First-principles data

compound  space group  system  theory  result
trigonal Sr2LaAlGe2O9  P3m1  wavelength: 248, thickness: 2000, diameter: 50, bias: 3, gap: HSE06, bands: semilocal  a photodiode's simulation (drift-diffusion, with HSE06's gap and AMSET on r2SCAN's bands)  photodetector bandwidth 7.30 GHz; QE at 248 nm 100 %; product of 3 dB bandwidth and QE 7.30 GHz; saturation current density J_sat 1036.1 A/cm²
rhombohedral Ca3SnTe4  R-3m  -  r2SCAN+rVV10  E_form -1.49 eV atom⁻¹
B2O3-II  -  -  DD-RSH-CAM  offset of the lowest direct gap above the band gap calculated with DD-RSH-CAM 0.19 eV
V2OF9  Cm  -  r2SCAN+U+rVV10  net spin moment 0.00 μ_B/atom
monoclinic RbCoMnO4  P2_1/m  temperature: 300  r2SCAN+U  r2SCAN+U BTE 4ph share of heat-carrying phonon scattering at T = 300 K 7.0 %; Λ50 (r2SCAN+U phonon BTE, 300 K) 28.6 nm
cubic Sc2RhIr  Fm-3m  -  r²SCAN  average volume per atom 16.6 A^3/atom
tetragonal W12Si23Bi4As  P4/nmm  gap: HSE06, wavelength: 365, period: 100, width: 30, height: 100  r2SCAN, with independent particles  film n at 365 nm 3.87; film extinction coefficient at 365 nm 2.38
K2MgGa3F12  Pn-3m  -  r²SCAN  G 47 GPa; Young's modulus 121 GPa
trigonal MoAs2Te2  P3m1  -  r2SCAN+rVV10  theoretical density 6.42 g cm⁻³; energy relative to competing phases 13 meV per atom; cohesive energy Ec 3.58 eV atom⁻¹
rhombohedral CaLa2Si2S2  R-3m  (01-15)-oriented surface  r²SCAN  specific surface energy 0.86 J/m2
tetragonal LaBiV2O8  I-4  (001)-oriented surface  r²SCAN  specific surface energy 0.62 J/m2
orthorhombic KCuO2  Pmmm  temperature: 300  r²SCAN  largest principal value of the r2SCAN BTE lattice thermal conductivity tensor at 300 K 31.94 W/m·K; isotopically pure average lattice thermal conductivity at 300 K (r2SCAN, BTE) 13.70 W/m·K; Γ_4ph/Γ_total of heat-carrying phonons at 300 K (r2SCAN, BTE) 15.3 %; Λ50 at 300 K (phonon BTE, r2SCAN) 12.0 nm; phononic thermal conductivity κph parallel to the crystallographic a axis at 300 K from the BTE at the r2SCAN level 3.56 W/m·K; κL along b at 300 K (r2SCAN, phonon BTE) 5.06 W/m·K